r2SCAN+D3(BJ) run on Sn2Pt3S2Se8 (P3m1), Br substituting for S (next to 3 Pt), 1 in 6 finished: substitution energy E_sub = 0.57 eV
HSE06 run on (001) Cs2MoO2S2 surface (C2/c, No. 15), 4.4 Å thick finished: CBM depth below vacuum = 2.25 eV
r2SCAN+rVV10 run on (10-10) PdNiF6 surface (R-3, No. 148), 4.3 Å thick finished: net magnetization = 0.42 μ_B/atom
HSE06 run on YZr2Zn (P4mm), (110) surface, 7.0 Å film finished: work function = 3.39 eV
HSE06 run on PtAuAgZn (P4mm), Mn substituting for Pt, 1 in 8 finished: substitution energy E_sub = 0.19 eV
HSE06 run on RbHg2ScTe4 (I222, No. 23) finished: calculated band gap = 2.06 eV
r2SCAN run on HgAuCu4Sb2S8 (Amm2, No. 38) finished: D_calc = 5.609 g/cc, mean nearest-neighbour distance = 2.346 angstrom, cell parameter a = 7.862 angstrom, unit-cell edge length b = 7.883 angstrom, lattice parameter c = 11.00 angstrom, average bond length from Au to its 4 closest atoms = 2.486 angstrom
PET-OMat-S (machine-learned potential) run on WC-type molybdenum monocarbide, Si_C, sublattice concentration 1/18 finished: substitution energy E_sub = 2.62 eV
r2SCAN run on Ba6PdAu2Ag (R3, No. 146) finished: cell parameter a = 8.134 angstrom, lattice parameter c = 22.92 angstrom
HSE06 run on Sr2FeTaO6 (P21/c), (010) surface, 5.6 Å film (remark: not the ground state) finished: net magnetization = 0.50 μ_B/atom
r2SCAN run on SrCaTi2O6 (I-42m, No. 121) finished: calculated band gap = 2.59 eV
HSE06 run on YAu4Sn (P4/mmm, No. 123) (remark: doubtful: it includes the strain energy of another functional's geometry) finished: enthalpy of formation = -0.46 eV per atom